Relaxed structures from a DFT study of the aqueous cleavage of the Ge-O bond of Ge(GeH3)3-OGeH3 (a cluster model of germanium's native oxide) by HF2⁻; 3 further explicit waters

They can include metastable forms and fragments. Learned potentials proposed many of the starting structures.

The reactants' complex (2 F, 5 Ge, 19 H and 4 O atoms, charge -1, singlet), relaxed in B3LYP-D4 in a continuum of water:
30
pbc="F F F"
Ge -0.717 -0.188 -2.784
Ge -0.601 -1.448 -0.697
Ge 1.006 -3.29 -0.808
Ge -2.817 -2.127 0.091
O 0.054 -0.248 0.551
Ge 0.386 -0.658 2.3
F 2.448 2.743 1.909
F 0.337 3.543 2.258
O -1.194 2.24 0.447
O 2.261 1.213 -0.314
O 0.605 3.139 -1.546
H -1.252 -1.136 -3.878
H 0.678 0.311 -3.206
H -1.673 1.013 -2.662
H 2.393 -2.77 -1.239
H 0.53 -4.339 -1.834
H 1.143 -3.973 0.568
H -3.639 -2.68 -1.092
H -2.735 -3.218 1.177
H -3.553 -0.903 0.676
H 1.895 -0.927 2.411
H -0.447 -1.904 2.641
H -0.049 0.578 3.096
H 1.395 3.147 2.09
H -0.701 2.725 1.147
H -0.805 1.335 0.467
H 1.495 0.643 -0.076
H 2.405 1.752 0.497
H 1.293 2.504 -1.245
H -0.141 2.922 -0.944

The products' complex (2 F, 5 Ge, 19 H and 4 O atoms, charge -1, singlet), relaxed in B3LYP-D4 in a continuum of water:
30
pbc="F F F"
Ge 2.255 -0.315 1.709
Ge 1.276 1.668 0.676
Ge -0.949 2.361 1.399
Ge 1.967 2.225 -1.594
O -1.361 -1.676 0.931
Ge -0.88 -3.399 0.61
F 0.02 0.008 -0.539
F 2.271 2.983 1.605
O -2.014 0.891 -1.944
O -3.665 -0.763 -0.341
O 1.311 -1.776 -1.993
H 1.224 -1.043 2.594
H 2.756 -1.302 0.636
H 3.455 0.089 2.595
H -1.714 3.031 0.238
H -0.832 3.386 2.548
H -1.774 1.159 1.896
H 0.737 2.501 -2.482
H 2.861 3.485 -1.594
H 2.768 1.065 -2.219
H -1.231 -3.745 -0.848
H -1.724 -4.207 1.606
H 0.628 -3.544 0.875
H -3.202 -0.148 -0.951
H -2.923 -1.157 0.172
H -1.214 0.591 -1.438
H -2.14 1.811 -1.668
H -0.806 -1.039 0.409
H 2.06 -2.041 -1.439
H 0.84 -1.098 -1.449

An intermediate (2 F, 5 Ge, 19 H and 4 O atoms, charge -1, singlet), relaxed in B3LYP-D4 in a continuum of water:
30
pbc="F F F"
Ge -1.578 0.168 -1.817
Ge 0.203 -0.075 -0.169
Ge 2.192 -1.346 -0.763
Ge -0.502 -0.073 2.166
O 0.948 1.748 -0.231
Ge 1.642 2.487 -1.754
F -0.644 -2.289 -0.063
F 2.334 2.203 1.693
O -1.23 3.297 0.512
O 0.174 -3.812 1.889
O -3.213 -2.706 0.064
H -1.455 1.514 -2.565
H -2.955 0.133 -1.121
H -1.53 -0.972 -2.854
H 3.383 -0.401 -1.046
H 2.59 -2.289 0.39
H 1.942 -2.199 -2.024
H -1.922 -0.662 2.285
H -0.518 1.351 2.763
H 0.452 -0.934 3.021
H 3.078 2.908 -1.409
H 0.752 3.69 -2.102
H 1.595 1.398 -2.837
H 1.744 2.01 0.878
H -1.482 2.935 1.375
H -0.443 2.761 0.253
H -0.126 -3.223 1.145
H 0.419 -3.195 2.594
H -3.618 -1.898 -0.285
H -2.234 -2.53 0.011
